Simulation summary

At the rev-vdW-DF2 level, CC(O)CHC(CF2)O adsorbed on Cu(111) shows a shortest adsorbate-to-substrate C–Cu bond distance of 1.90 angstrom, a shortest adsorbate-to-substrate O–Cu bond distance of 1.97 angstrom, a max. C-C bond length (adsorbate) of 1.52 angstrom, a longest carbon-oxygen bond length in the adsorbate of 1.29 angstrom and a longest carbon-fluorine bond length in the adsorbate of 1.38 angstrom.